First-principles data

gaseous ReH⁺, sextet, cation of: rhenium monohydride | ωB97X-D3(BJ) | Hirshfeld charge on Re 0.98 e | Hirshfeld charge on H 0.02 e | Hirshfeld ρ_s(Re) 4.99 | Hirshfeld ρ_s(H) 0.01